Relaxed structures from a DFT study of interstitial Cl in MgZnO2 (Pmc21)

They can include metastable forms and reference structures, such as a clean host or a free molecule. Learned potentials proposed many of the starting structures, and made any amorphous part.

A periodic cell (ClMg16O32Zn16, charge -1), relaxed in r2SCAN with forces of up to 0.20 eV/Å left:
65
Lattice="-6.5291 5.614 5.1527 -6.5291 5.614 -5.1527 -6.5291 -5.614 5.1527" pbc="T T T"
Mg -6.375 4.721 -2.726
Mg -9.678 4.751 -2.66
O -8.083 3.821 -2.001
O -9.757 6.608 -1.979
O -4.869 3.704 -1.928
Zn -11.398 4.614 -0.34
Mg -6.504 1.002 -0.038
Mg -3.23 1.002 -0.038
Zn -8.142 3.78 -0.021
Zn -4.872 3.75 0.027
Mg -9.673 6.811 -0.009
Mg -13.01 0.744 0.083
Mg -9.79 0.745 0.081
Zn -11.398 9.488 0.067
Cl -11.399 2.524 0.373
O -13.287 10.067 0.445
O -8.187 1.846 0.544
O -13.104 4.941 0.535
O -9.688 4.937 0.535
O -4.867 1.862 0.59
O -11.397 7.531 0.576
O -6.5 4.646 0.691
O -11.4 0.18 1.341
Mg -9.893 -0.892 2.427
Mg -6.587 -0.865 2.493
Zn -14.623 1.876 2.525
Zn -8.173 1.87 2.523
Mg -12.986 4.696 2.491
Mg -9.811 4.695 2.492
Zn -4.869 1.915 2.566
Zn -14.697 7.536 2.645
Zn -11.402 7.492 2.566
Zn -11.408 1.712 2.742
Mg -6.525 4.648 2.659
Mg -16.273 4.652 2.654
O -4.868 -1.67 2.973
O -8.184 -1.796 3.147
O -11.399 3.713 3.146
O -8.218 3.748 3.058
O -14.581 3.753 3.055
O -6.51 0.992 3.173
O -4.868 3.772 3.205
O -16.327 6.54 3.24
O -13.04 6.548 3.158
O -9.761 6.549 3.157
O -13.13 0.905 3.313
O -9.675 0.91 3.309
Zn -14.427 3.659 5.026
Zn -8.371 3.654 5.03
Zn -8.117 -1.826 5.125
Mg -6.593 1.2 5.142
Zn -11.4 3.741 5.144
Mg -13.013 0.886 5.247
Mg -9.786 0.885 5.245
O -16.039 4.455 5.599
O -8.079 -3.76 5.696
O -12.981 4.764 5.703
O -9.818 4.762 5.703
O -9.768 -0.97 5.838
O -14.543 1.883 5.824
O -11.399 1.862 5.785
O -8.254 1.879 5.824
Zn -14.629 1.915 7.798
Zn -11.401 1.957 7.795
O -12.999 0.922 8.394

A periodic cell (ClMg16O32Zn16, charge +1), relaxed in r2SCAN with forces of up to 0.15 eV/Å left:
65
Lattice="-6.5291 5.614 5.1527 -6.5291 5.614 -5.1527 -6.5291 -5.614 5.1527" pbc="T T T"
Mg -6.469 4.699 -2.594
Mg -9.788 4.647 -2.524
O -9.784 6.617 -2.234
O -8.099 3.725 -2.063
O -4.876 3.764 -1.999
Mg -9.818 6.839 -0.255
Zn -7.661 3.466 -0.209
Zn -11.682 3.612 -0.188
O -10.145 4.904 -0.148
Mg -6.453 0.865 -0.041
Mg -9.755 0.965 0.023
Zn -4.779 3.76 -0.03
Mg -13.004 6.553 0.043
Zn -11.409 9.414 0.013
Mg -3.231 1.076 0.291
O -8.061 1.768 0.585
O -11.403 1.87 0.588
O -4.95 1.908 0.596
O -13.065 4.684 0.622
O -6.41 4.674 0.598
O -11.406 7.537 0.6
O -13.034 10.342 0.613
Cl -9.302 4.44 1.245
Mg -9.781 -0.95 2.563
Mg -6.575 -0.933 2.576
Zn -14.577 1.93 2.572
Zn -11.396 1.902 2.595
Zn -8.141 1.855 2.586
Zn -4.989 1.934 2.554
Mg -13.031 4.637 2.588
Mg -16.304 4.663 2.596
Mg -6.523 4.658 2.575
Zn -14.674 7.403 2.563
Zn -11.355 7.479 2.595
O -4.946 -1.911 3.004
O -8.17 -1.871 3.157
O -13.027 0.923 3.203
O -9.773 0.923 3.159
O -6.517 0.915 3.227
O -8.136 3.736 3.249
O -14.678 3.774 3.2
O -4.89 3.78 3.188
O -16.303 6.531 3.213
O -13.012 6.522 3.152
O -11.488 3.714 3.335
O -9.795 6.63 3.434
Mg -9.848 4.701 3.548
Mg -6.505 -4.663 5.129
Zn -8.158 -1.857 5.131
Mg -9.767 0.928 5.129
Mg -13.063 0.927 5.167
Zn -14.691 3.755 5.175
Zn -11.538 3.622 5.344
Zn -8.049 3.674 5.3
O -14.709 1.848 5.734
O -8.138 1.812 5.746
O -9.782 4.675 5.652
O -8.055 -3.701 5.764
O -9.74 -0.914 5.784
O -11.406 1.757 5.759
O -16.309 4.712 5.76
O -13.081 4.682 5.791
Zn -11.42 1.782 7.726
Zn -14.739 1.838 7.751
O -13.078 0.905 8.32

A periodic cell (ClMg16O32Zn16, charge +1), relaxed in r2SCAN with forces of up to 0.24 eV/Å left:
65
Lattice="-6.5291 5.614 5.1527 -6.5291 5.614 -5.1527 -6.5291 -5.614 5.1527" pbc="T T T"
Mg -6.528 4.654 -2.623
O -8.2 3.722 -2.161
O -4.855 3.722 -2.163
O -9.785 6.538 -1.966
Zn -8.309 3.639 -0.193
Zn -4.747 3.638 -0.196
Mg -9.799 0.972 -0.052
Mg -3.256 0.971 -0.052
O -6.527 4.632 -0.122
Mg -6.528 0.982 0.019
Zn -11.425 3.802 -0.02
Mg -9.756 6.567 -0.005
Mg -13.056 1.054 0.24
Zn -11.247 9.256 0.204
O -13.058 10.276 0.485
O -11.367 1.93 0.552
O -8.172 1.877 0.578
O -4.882 1.877 0.577
O -13.057 4.707 0.587
O -9.74 4.691 0.579
O -11.416 7.383 0.601
Cl -6.528 5.354 1.477
Mg -6.528 -0.94 2.55
Zn -14.793 1.945 2.511
Zn -11.322 1.948 2.513
Mg -13.058 4.683 2.55
Mg -9.746 -0.917 2.562
Mg -3.309 -0.917 2.562
Zn -8.165 1.875 2.576
Zn -4.891 1.876 2.576
Mg -9.727 4.65 2.562
Zn -14.695 7.4 2.568
Zn -11.419 7.4 2.568
O -13.057 0.999 2.882
O -8.144 -1.848 3.149
O -6.527 0.928 3.143
O -14.704 3.801 3.124
O -11.412 3.803 3.124
O -16.372 6.53 3.136
O -9.742 6.53 3.136
O -4.91 -1.847 3.151
O -9.8 0.924 3.186
O -13.057 6.535 3.209
O -8.239 3.666 3.353
O -4.818 3.667 3.354
Mg -6.529 4.512 3.625
Mg -13.057 1.262 4.82
Zn -8.159 -1.813 5.131
Mg -6.528 0.943 5.109
Mg -9.828 0.952 5.147
Zn -14.685 3.836 5.102
Zn -11.43 3.836 5.103
Zn -8.34 3.642 5.357
O -8.216 -3.685 5.702
O -9.845 -0.925 5.73
O -14.685 1.956 5.669
O -11.427 1.956 5.668
O -13.057 4.731 5.741
O -8.169 1.77 5.754
O -16.275 4.766 5.772
O -9.84 4.766 5.772
Mg -9.859 -0.964 7.712
Zn -14.667 1.906 7.692
Zn -11.444 1.909 7.692
O -13.054 0.926 8.493

A periodic cell (ClMg16O32Zn16, atomic moments summing to 0.9 μB), relaxed in r2SCAN:
65
Lattice="-6.5291 5.614 5.1527 -6.5291 5.614 -5.1527 -6.5291 -5.614 5.1527" pbc="T T T"
O -6.64 4.762 -4.152
Mg -6.646 4.756 -2.163
O -4.892 3.74 -1.992
O -9.834 6.536 -1.98
O -8.26 3.704 -1.938
Cl -11.414 9.749 -1.052
Mg -13.039 0.856 0.01
Mg -9.801 0.854 0.007
Mg -6.605 0.883 -0.02
Mg -3.177 0.883 -0.018
Zn -11.419 3.74 0.002
Zn -8.286 3.683 0.013
Zn -4.892 3.686 -0.003
Mg -13.003 6.589 0.026
Mg -9.837 6.587 0.026
O -4.891 1.7 0.337
O -6.63 4.776 0.257
O -11.418 1.837 0.534
O -8.181 1.833 0.609
O -13.017 4.709 0.638
O -9.82 4.707 0.638
O -11.42 7.412 0.816
O -9.672 -0.851 1.006
Zn -11.421 9.378 1.112
O -4.898 3.68 1.938
Mg -6.568 4.702 2.307
Zn -4.894 1.759 2.382
Zn -11.414 1.898 2.518
Mg -6.508 -0.965 2.555
Mg -3.275 -0.966 2.555
Zn -14.72 1.893 2.594
Zn -8.121 1.896 2.595
Mg -13.075 4.627 2.599
Mg -9.766 4.628 2.6
Zn -14.691 7.492 2.555
Zn -11.419 7.287 2.801
Mg -9.669 -0.859 2.995
O -16.301 6.5 3.133
O -8.052 -1.907 3.216
O -4.891 -1.854 3.172
O -6.48 0.921 3.174
O -13.053 1.081 3.22
O -9.782 1.079 3.229
O -14.762 3.786 3.153
O -11.42 3.773 3.17
O -8.078 3.789 3.156
O -13.137 6.48 3.195
O -9.701 6.483 3.196
Zn -8.021 -1.93 5.167
Mg -13.072 1.114 5.154
Mg -9.768 1.11 5.163
Zn -14.807 3.79 5.18
Zn -11.423 3.758 5.151
Zn -8.039 3.789 5.182
O -9.68 -0.843 5.418
O -14.743 1.904 5.728
O -8.097 1.901 5.73
O -13.084 4.649 5.743
O -9.764 4.649 5.743
O -8.13 -3.78 5.761
O -11.422 1.892 5.803
Mg -9.747 -0.914 7.462
Zn -14.676 1.882 7.708
Zn -11.423 1.868 7.795
O -13.07 0.883 8.289

A periodic cell (ClMg16O32Zn16, atomic moments summing to 0.9 μB), relaxed in r2SCAN:
65
Lattice="-6.5291 5.614 5.1527 -6.5291 5.614 -5.1527 -6.5291 -5.614 5.1527" pbc="T T T"
Mg -6.561 4.585 -2.565
O -8.246 3.742 -2.011
O -4.905 3.737 -1.987
O -9.795 6.439 -2.018
Cl -11.401 3.921 -1.074
Mg -13.018 0.929 0.016
Mg -9.86 0.93 0.019
Mg -6.558 1.07 -0.013
Mg -3.258 1.069 -0.008
Zn -8.286 3.743 0.018
Zn -4.91 3.725 -0.005
Mg -13.058 6.43 0.01
Mg -9.816 6.425 0.005
Zn -11.432 9.3 -0.005
O -11.435 7.401 0.529
O -8.23 1.855 0.568
O -4.909 1.852 0.641
O -6.57 4.61 0.587
O -13.03 10.276 0.626
O -11.44 1.735 0.838
O -13.172 4.713 0.971
O -9.692 4.717 0.989
Zn -11.437 3.712 1.107
O -4.914 -1.955 1.897
Mg -6.576 -0.961 2.3
Mg -3.235 -0.962 2.293
Zn -14.717 1.833 2.544
Zn -8.148 1.835 2.548
Mg -6.519 4.603 2.549
Zn -11.435 7.479 2.511
Mg -9.778 -1.027 2.591
Zn -4.909 1.813 2.634
Zn -14.743 7.461 2.59
Zn -11.431 1.621 2.813
Mg -13.193 4.713 2.961
Mg -9.681 4.71 2.982
O -8.091 -1.872 3.142
O -6.544 0.819 3.143
O -11.44 3.701 3.146
O -13.161 0.824 3.189
O -9.704 0.825 3.192
O -14.805 3.662 3.198
O -8.064 3.66 3.204
O -4.907 3.705 3.165
O -16.382 6.488 3.163
O -13.071 6.649 3.205
O -9.804 6.65 3.211
Mg -13.15 0.841 5.125
Mg -9.722 0.841 5.129
Zn -11.445 3.656 5.125
Zn -8.058 -1.868 5.166
Zn -14.83 3.641 5.151
Zn -8.036 3.639 5.157
O -13.185 4.737 5.399
O -9.691 4.731 5.394
O -11.437 1.662 5.473
O -8.115 -3.757 5.719
O -9.776 -1.008 5.737
O -14.727 1.791 5.75
O -8.147 1.792 5.758
O -16.365 4.661 5.78
Zn -11.441 1.717 7.515
Mg -9.826 -1.011 7.7
Zn -14.671 1.85 7.735
O -13.028 0.876 8.312

A periodic cell (ClMg16O32Zn16, charge -1), relaxed in r2SCAN with forces of up to 0.11 eV/Å left:
65
Lattice="-6.5291 5.614 5.1527 -6.5291 5.614 -5.1527 -6.5291 -5.614 5.1527" pbc="T T T"
Mg -6.519 4.63 -2.639
O -4.842 3.817 -2.036
O -8.177 3.857 -1.988
O -9.912 6.504 -2.023
Mg -3.185 0.9 -0.063
Mg -9.936 6.492 -0.061
Mg -9.911 0.977 -0.029
Zn -11.577 3.752 -0.015
Zn -8.188 3.821 -0.019
Zn -4.814 3.82 -0.038
Zn -11.537 9.229 -0.018
Mg -6.528 1.028 0.079
O -4.763 1.917 0.28
O -8.291 1.919 0.362
O -11.528 1.855 0.517
O -9.88 4.64 0.54
O -6.507 4.636 0.587
O -13.107 10.273 0.558
O -11.467 7.419 0.708
Mg -13.123 6.43 0.964
O -12.862 4.495 1.247
O -6.488 0.951 2.094
O -8.178 -2.03 2.194
Mg -6.524 -1.001 2.183
Zn -4.862 1.891 2.334
Mg -9.766 -0.95 2.39
Zn -8.192 1.817 2.409
Zn -11.461 1.856 2.488
Mg -9.807 4.568 2.5
Mg -6.555 4.577 2.546
Mg -3.321 -0.972 2.578
Zn -14.732 1.748 2.69
Mg -16.412 4.648 2.786
Zn -11.312 7.515 2.755
Zn -14.83 7.568 2.79
O -4.986 -1.877 3.102
O -13.042 0.866 3.12
O -9.845 0.91 3.065
O -8.175 3.662 3.126
O -9.734 6.42 3.132
O -13.084 6.599 3.119
O -4.975 3.649 3.161
O -14.786 3.652 3.204
Mg -12.998 4.545 3.195
O -16.424 6.545 3.196
O -11.267 3.61 3.265
Cl -7.574 -0.295 4.211
Mg -6.58 -4.705 5.111
Mg -13.016 0.86 5.072
Mg -9.703 0.871 5.117
Zn -8.177 3.664 5.123
Zn -11.256 3.599 5.189
Zn -14.803 3.593 5.279
O -12.986 4.605 5.282
O -14.731 1.595 5.511
O -16.482 4.707 5.552
O -11.399 1.737 5.727
O -8.157 -3.792 5.791
O -9.758 4.686 5.781
Zn -8.084 -1.87 5.892
O -9.831 -0.927 5.969
O -8.237 1.914 5.951
Zn -14.688 1.702 7.529
Zn -11.496 1.833 7.701
O -13.098 0.833 8.295

A periodic cell (ClMg16O32Zn16, charge -1), relaxed in r2SCAN with forces of up to 0.24 eV/Å left:
65
Lattice="-6.5291 5.614 5.1527 -6.5291 5.614 -5.1527 -6.5291 -5.614 5.1527" pbc="T T T"
Mg -6.443 4.74 -2.645
O -8.159 3.928 -2.162
O -4.85 3.808 -1.991
O -9.8 6.603 -1.969
Zn -8.157 4.592 -0.324
Zn -11.672 9.259 -0.117
Mg -3.274 0.993 -0.022
Zn -11.41 3.768 -0.011
Zn -4.913 3.763 -0.014
Mg -9.879 6.815 0.001
Mg -9.777 0.735 0.088
Mg -6.559 0.737 0.092
Mg -13.076 6.485 0.096
Cl -8.16 2.518 0.4
O -9.866 4.938 0.537
O -6.454 4.933 0.541
O -11.379 1.838 0.556
O -4.954 1.839 0.56
O -13.112 10.37 0.567
O -13.056 4.635 0.703
O -11.549 7.482 0.679
O -8.156 0.121 1.312
Mg -9.673 -0.912 2.435
Mg -6.648 -0.912 2.429
Mg -3.348 -0.874 2.51
Zn -11.394 1.86 2.536
Zn -4.931 1.864 2.538
Mg -9.742 4.69 2.493
Mg -6.572 4.689 2.497
Zn -14.69 1.923 2.581
Zn -14.688 7.558 2.644
Mg -16.344 4.642 2.661
Mg -13.03 4.641 2.677
Zn -11.461 7.521 2.655
Zn -8.16 1.704 2.752
O -11.332 3.739 3.062
O -4.979 3.744 3.064
O -8.16 -1.918 3.235
O -4.941 -1.807 3.162
O -13.054 0.984 3.189
O -8.157 3.715 3.156
O -14.69 3.774 3.223
O -16.288 6.529 3.25
O -9.804 6.54 3.171
O -9.877 0.897 3.306
O -6.444 0.899 3.307
O -13.091 6.532 3.252
Zn -11.171 3.641 5.035
Mg -6.529 -4.62 5.126
Zn -8.16 3.74 5.147
Zn -8.158 -1.868 5.19
Mg -9.773 0.87 5.247
Mg -12.97 1.198 5.158
Zn -14.69 3.887 5.24
O -16.601 4.45 5.616
O -12.778 4.45 5.601
O -14.689 1.924 5.749
O -9.735 4.755 5.723
O -8.165 -3.756 5.757
O -9.796 -0.982 5.845
O -11.3 1.865 5.832
O -8.161 1.853 5.784
Zn -14.692 1.868 7.736
Zn -11.389 1.906 7.809
O -13.048 0.925 8.32

A periodic cell (ClMg16O32Zn16, atomic moments summing to 0.9 μB), relaxed in r2SCAN with forces of up to 0.11 eV/Å left:
65
Lattice="-6.5291 5.614 5.1527 -6.5291 5.614 -5.1527 -6.5291 -5.614 5.1527" pbc="T T T"
O -8.128 3.647 -3.226
Mg -6.453 4.679 -2.875
O -9.791 6.487 -2.06
O -4.94 3.766 -2.028
Cl -8.132 4.189 -1.081
Mg -12.943 6.48 -0.05
Mg -6.544 0.949 -0.006
Mg -9.71 0.952 -0.005
Mg -13.005 1.092 -0.021
Mg -3.248 1.092 -0.022
Zn -11.279 3.772 -0.005
Zn -4.977 3.763 -0.005
Mg -9.746 6.444 -0.028
Zn -11.257 9.282 -0.013
O -12.918 10.367 0.237
O -11.331 1.885 0.542
O -4.923 1.879 0.544
O -12.999 4.632 0.56
O -11.364 7.429 0.575
O -8.126 1.787 0.773
O -9.887 4.742 0.98
O -6.371 4.735 0.976
Zn -8.133 3.748 1.079
Mg -3.274 -0.932 2.275
Zn -14.655 7.341 2.356
Zn -11.396 1.873 2.52
Zn -4.866 1.877 2.522
Mg -13.041 4.628 2.524
Mg -9.783 -1.004 2.569
Mg -6.472 -1.007 2.572
Zn -14.657 1.839 2.61
Zn -11.423 7.484 2.562
Zn -8.125 1.658 2.761
Mg -9.877 4.736 2.969
Mg -6.377 4.738 2.963
O -8.128 -1.858 3.14
O -4.783 -1.849 3.122
O -12.997 0.87 3.096
O -14.656 3.734 3.14
O -8.125 3.72 3.135
O -16.244 6.512 3.145
O -13.064 6.514 3.144
O -9.842 0.853 3.161
O -6.412 0.85 3.163
O -11.496 3.692 3.188
O -4.759 3.695 3.189
O -9.759 6.675 3.197
Zn -8.13 -1.872 5.12
Mg -13.037 0.827 5.127
Mg -9.839 0.866 5.101
Zn -14.653 3.709 5.123
Zn -11.526 3.663 5.138
Zn -8.127 3.666 5.131
O -9.866 4.752 5.383
O -8.127 1.683 5.466
O -9.788 -0.983 5.712
O -14.655 1.808 5.656
O -11.418 1.812 5.73
O -8.127 -3.737 5.772
O -16.248 4.687 5.761
O -13.059 4.686 5.764
Zn -14.656 1.882 7.641
Mg -9.742 -0.986 7.676
Zn -11.357 1.87 7.716
O -13.022 1.062 8.349

A periodic cell (ClMg16O32Zn16, atomic moments summing to 0.9 μB), relaxed in r2SCAN:
65
Lattice="-6.5291 5.614 5.1527 -6.5291 5.614 -5.1527 -6.5291 -5.614 5.1527" pbc="T T T"
Mg -6.641 4.698 -2.49
O -8.278 3.558 -2.263
O -4.934 3.767 -2.004
O -9.776 6.518 -1.958
O -7.664 5.354 -0.717
Zn -8.423 3.61 -0.201
Zn -4.625 3.589 -0.096
Mg -9.772 0.944 -0.03
Mg -3.219 0.931 -0.002
Mg -6.496 0.982 0.025
Zn -11.45 3.773 -0.026
Mg -12.967 6.54 -0.012
Mg -9.565 6.47 0.027
Zn -11.3 9.254 0.204
Mg -13.017 1.065 0.355
O -13.04 10.28 0.529
O -4.84 1.822 0.621
O -11.3 1.929 0.573
O -8.147 1.871 0.586
O -13.04 4.697 0.644
O -11.304 7.368 0.621
O -9.855 4.631 0.691
Cl -6.318 4.671 1.078
Zn -11.232 1.99 2.526
Zn -14.68 7.29 2.53
Mg -3.322 -0.958 2.561
Mg -9.793 -0.915 2.616
Mg -6.548 -0.937 2.574
Zn -14.773 1.946 2.563
Zn -8.114 1.913 2.609
Zn -4.869 1.882 2.624
Mg -13.029 4.649 2.607
Mg -9.747 4.665 2.641
Zn -11.386 7.436 2.583
O -12.967 1.112 2.789
O -4.934 -1.863 3.148
O -8.172 -1.822 3.188
O -9.748 0.937 3.217
O -6.497 0.926 3.174
O -14.687 3.794 3.211
O -11.398 3.797 3.229
O -16.358 6.484 3.164
O -13.013 6.516 3.216
O -9.738 6.552 3.198
O -8.198 3.718 3.357
O -4.822 3.689 3.372
Mg -6.511 4.677 3.491
Mg -13.07 1.262 4.875
Zn -8.105 -1.829 5.151
Mg -9.792 0.942 5.177
Zn -14.697 3.839 5.199
Zn -11.422 3.779 5.199
Zn -8.242 3.635 5.375
O -8.107 1.736 5.718
O -11.425 1.881 5.737
O -8.216 -3.684 5.76
O -9.746 -0.926 5.779
O -14.62 2.014 5.828
O -13.044 4.742 5.771
O -9.809 4.717 5.774
O -16.308 4.751 5.829
Mg -9.828 -0.99 7.752
Zn -11.482 1.836 7.76
Zn -14.599 1.879 7.799
O -13.043 1.013 8.631

A periodic cell (ClMg16O32Zn16, charge -1), relaxed in r2SCAN with forces of up to 0.10 eV/Å left:
65
Lattice="-6.5291 5.614 5.1527 -6.5291 5.614 -5.1527 -6.5291 -5.614 5.1527" pbc="T T T"
Mg -6.533 4.643 -2.584
O -8.149 3.674 -2.033
O -4.902 3.763 -2.018
O -9.75 6.474 -1.924
Zn -11.195 3.59 -0.051
Mg -13.017 1.024 0.018
Mg -3.304 1.04 0.021
Zn -5.017 3.641 -0.02
Zn -8.147 3.66 0.012
Mg -9.779 6.529 0.015
Zn -11.398 9.415 0.001
Mg -9.739 0.912 0.102
O -12.883 4.487 0.188
O -11.471 7.443 0.529
O -9.739 4.686 0.624
O -6.562 4.686 0.579
O -13.005 10.391 0.618
O -11.372 1.801 0.682
O -8.205 1.882 0.822
O -4.856 1.886 0.815
Mg -6.531 0.901 0.932
O -14.531 5.77 1.519
Mg -13.176 4.525 2.274
Zn -14.862 7.486 2.367
Zn -11.178 7.619 2.432
Mg -3.223 -0.959 2.521
Mg -6.445 4.708 2.545
Mg -16.108 4.77 2.497
Mg -9.778 -0.934 2.643
Zn -14.671 1.812 2.614
Mg -9.833 4.696 2.582
Zn -11.413 1.859 2.659
Zn -4.771 1.97 2.783
Zn -8.242 2.009 2.889
Mg -6.47 -1.081 2.957
O -4.744 -1.937 3.135
O -6.508 0.929 3.091
O -11.495 3.779 3.129
O -8.133 3.945 3.093
O -8.214 -1.914 3.22
O -13.046 0.874 3.203
O -4.788 3.863 3.191
O -9.754 6.568 3.192
O -9.812 0.896 3.255
O -14.647 3.633 3.261
O -16.387 6.568 3.319
Cl -12.854 6.563 3.644
Zn -8.153 4.044 5.071
Zn -8.246 -1.84 5.202
Mg -13.032 0.939 5.156
Mg -9.688 0.883 5.242
Mg -6.695 0.891 5.221
Zn -14.616 3.738 5.227
Zn -11.474 3.761 5.163
O -8.204 2.185 5.317
O -9.977 -1.039 5.673
O -11.383 1.837 5.718
O -9.85 4.789 5.721
O -8.153 -3.749 5.778
O -14.681 1.817 5.76
O -16.279 4.647 5.833
O -13.04 4.564 6.063
Zn -11.397 1.835 7.695
Zn -14.634 1.861 7.728
O -13.026 0.947 8.355

A periodic cell (ClMg40O80Zn40, charge -1), relaxed in r2SCAN with forces of up to 0.15 eV/Å left:
161
Lattice="13.0582 0 0 6.5291 5.614 -10.3053 6.5291 11.228 5.1527" pbc="T T T"
Mg 9.663 10.356 -7.869
Mg 19.723 10.357 -7.872
Mg 6.517 4.709 -7.742
Mg 9.803 4.709 -7.742
Mg 13.07 4.713 -7.705
Mg 16.309 4.713 -7.707
Zn 8.16 7.502 -7.73
Zn 11.422 7.54 -7.739
Zn 14.687 7.53 -7.729
Zn 17.953 7.541 -7.739
Mg 13.029 10.307 -7.723
Mg 16.353 10.308 -7.723
O 11.361 9.42 -7.181
O 14.691 9.414 -7.15
O 18.022 9.422 -7.184
O 13.071 12.198 -7.164
O 16.313 12.2 -7.165
O 6.513 6.564 -7.125
O 9.806 6.563 -7.124
O 13.063 6.583 -7.096
O 16.313 6.584 -7.097
O 21.221 9.326 -7.068
O 19.481 12.158 -6.98
O 22.965 12.155 -6.977
Zn 8.163 3.849 -5.188
Mg 6.523 6.645 -5.157
Mg 9.799 6.646 -5.157
Zn 11.37 9.398 -5.208
Zn 14.689 9.434 -5.155
Zn 18.014 9.401 -5.213
Mg 13.053 12.255 -5.205
Mg 16.33 12.255 -5.206
Zn 21.22 14.94 -5.17
Zn 14.69 15.037 -5.166
Zn 17.97 15.015 -5.168
Zn 24.466 15.01 -5.171
Zn 14.692 3.792 -5.092
Zn 4.86 3.865 -5.118
Zn 11.46 3.865 -5.118
Mg 13.076 6.643 -5.119
Mg 16.305 6.645 -5.12
Zn 8.164 9.403 -5.123
Mg 9.825 12.185 -5.051
Mg 19.559 12.185 -5.054
O 6.534 4.77 -4.568
O 9.789 4.771 -4.567
O 13.015 10.381 -4.645
O 16.366 10.381 -4.647
O 14.691 13.139 -4.602
O 13.045 15.958 -4.565
O 16.333 15.959 -4.564
O 13.081 4.779 -4.494
O 16.3 4.781 -4.493
O 8.161 7.505 -4.531
O 11.433 7.529 -4.541
O 17.948 7.532 -4.543
O 14.69 7.568 -4.511
O 9.793 10.321 -4.462
O 19.591 10.321 -4.464
O 11.448 13.147 -4.532
O 17.935 13.148 -4.536
O 21.221 13.082 -4.518
O 19.614 15.907 -4.525
O 22.825 15.908 -4.527
Mg 12.986 10.373 -2.693
Mg 16.393 10.374 -2.696
Zn 4.913 1.873 -2.588
Zn 8.161 1.912 -2.593
Zn 11.409 1.874 -2.59
Mg 6.55 4.718 -2.602
Mg 9.774 4.719 -2.601
Zn 8.162 7.515 -2.551
Zn 11.404 13.178 -2.56
Zn 14.689 13.15 -2.622
Zn 17.974 13.18 -2.565
Zn 14.687 1.905 -2.55
Mg 13.047 4.676 -2.504
Mg 16.336 4.675 -2.505
Zn 11.47 7.505 -2.543
Zn 17.911 7.507 -2.544
Zn 14.693 7.583 -2.502
Mg 9.795 10.284 -2.51
Mg 19.584 10.283 -2.512
Zn 21.215 13.144 -2.536
O 14.69 9.585 -2.2
O 4.96 3.755 -2.064
O 11.364 3.756 -2.064
O 8.162 3.79 -2.003
O 14.692 3.771 -1.972
O 6.514 6.574 -1.959
O 9.809 6.574 -1.958
O 11.454 9.401 -1.974
O 17.924 9.402 -1.976
O 9.797 12.179 -1.959
O 13.053 12.221 -1.993
O 16.326 12.222 -1.996
O 19.579 12.178 -1.96
O 11.417 15.048 -1.964
O 14.689 15.03 -2.02
O 17.961 15.048 -1.965
O 13.089 6.555 -1.904
O 16.294 6.554 -1.903
O 8.16 9.392 -1.945
O 21.219 15.022 -1.94
Zn 14.691 10.203 -0.343
Zn 5.094 3.625 -0.074
Zn 11.234 3.627 -0.074
Mg 6.569 0.91 -0.017
Mg 9.754 0.911 -0.017
Mg 3.272 1.002 -0.002
Mg 13.05 1.003 -0.001
Zn 8.163 3.755 -0.003
Mg 6.508 6.595 0.016
Mg 9.817 6.596 0.017
Zn 8.162 9.395 0.038
Zn 11.488 9.367 0.01
Zn 17.893 9.366 0.008
Mg 9.788 12.216 0.014
Mg 19.591 12.216 0.012
Mg 12.993 12.403 -0.032
Mg 16.388 12.403 -0.035
Zn 14.696 3.829 0.064
Mg 13.085 6.366 0.101
Mg 16.302 6.365 0.102
Cl 14.693 8.133 0.366
O 3.496 4.461 0.461
O 12.834 4.461 0.457
O 4.96 1.78 0.586
O 11.362 1.782 0.586
O 1.633 1.878 0.591
O 8.161 1.865 0.582
O 6.575 4.724 0.609
O 9.75 4.724 0.609
O 8.162 7.504 0.565
O 11.485 7.475 0.598
O 17.9 7.475 0.598
O 9.82 10.332 0.595
O 19.561 10.332 0.594
O 12.995 10.557 0.568
O 16.388 10.558 0.567
O 21.218 13.119 0.601
O 11.364 13.206 0.582
O 14.691 13.185 0.557
O 18.016 13.206 0.581
O 14.694 5.811 1.365
Zn 8.163 7.525 2.545
Mg 13.092 10.286 2.526
Mg 16.289 10.286 2.525
Zn 4.885 7.514 2.591
Zn 11.444 7.516 2.591
Mg 9.804 10.307 2.568
Mg 19.575 10.307 2.568
Zn 14.696 7.313 2.76
O 8.16 9.412 3.142
O 11.445 9.417 3.144
O 17.934 9.415 3.142
O 14.691 9.322 3.157
O 9.803 12.175 3.173
O 13.084 12.153 3.166
O 16.297 12.153 3.166
O 19.574 12.174 3.174
